{"formula": "Cd2ZnTe2Se", "sg": "Cmc21", "case": "(110) surface, ending in ZnSe over CdTe", "xc": "r2SCAN+rVV10", "theoretical forbidden gap width at the crystal surface [eV]": 1.32}
{"formula": "MnSnVF6", "sg": "P-31c", "case": "(10-10) surface, ending in Mn (out of MnV) over half a plane of F, half a plane of F, V (out of MnV) and Sn2F4", "xc": "r2SCAN+U", "theoretical forbidden gap width at the crystal surface [eV]": 1.78}
{"formula": "(1-10)-oriented C₁₂H₁₀Eu₂O₁₆ surface", "sg": "P-1", "case": "top layer H, then half a plane of O and H", "xc": "r2SCAN+rVV10", "theoretical forbidden gap width at the crystal surface [eV]": 0.15}
{"formula": "(100)-oriented Au₂BaO₁₆S₄ surface", "sg": "C2/m", "case": "top layer 2 O, then S₂O₂", "xc": "r2SCAN", "theoretical forbidden gap width at the crystal surface [eV]": 1.90}
{"formula": "(100)-oriented BeCd₄S₅ surface", "sg": "I-4", "case": "top layer Cd, then S", "xc": "r2SCAN", "theoretical forbidden gap width at the crystal surface [eV]": 1.82}
{"formula": "(110)-oriented Br₂Cl₂CuRb₂ surface", "sg": "Cmce", "case": "top layer half a plane of Cl, then half a plane of Br, half a plane of Rb, half a plane of Cu, half a plane of Rb, half a plane of Br, half a plane of Cl and Cl", "xc": "r2SCAN+rVV10", "theoretical forbidden gap width at the crystal surface [eV]": 0.75}
{"formula": "(10-1)-oriented CoInS₃Ti surface", "sg": "P2₁/m", "case": "top layer In, then S", "xc": "r2SCAN", "theoretical forbidden gap width at the crystal surface [eV]": 0.55}
{"formula": "(11-20)-oriented LN-type O₃TiZn surface", "case": "top layer half a plane of O, then half a plane of O and O", "xc": "r2SCAN", "theoretical forbidden gap width at the crystal surface [eV]": 3.28}
{"formula": "cordierite (Al₄Mg₂O₁₈Si₅)", "case": "(110) facet, top layer half a plane of Al₂Si₂, then 4 O", "xc": "r2SCAN", "theoretical forbidden gap width at the crystal surface [eV]": 3.86}
{"formula": "(101)-oriented Bi₂O₂S surface", "sg": "I4/mmm", "case": "top layer Bi, then O", "xc": "r2SCAN", "theoretical forbidden gap width at the crystal surface [eV]": 1.21}
{"formula": "(101)-oriented LaMnN₂ surface", "sg": "Pmmn", "case": "top layer La, then MnN", "xc": "r2SCAN", "remark": "The ionisation energy lies outside the usual range, so it may be wrong", "theoretical forbidden gap width at the crystal surface [eV]": 0.47}
{"formula": "(001)-oriented tetragonal ClLaO surface", "sg": "P4/nmm", "case": "top layer Cl, then La", "xc": "r2SCAN", "theoretical forbidden gap width at the crystal surface [eV]": 4.56}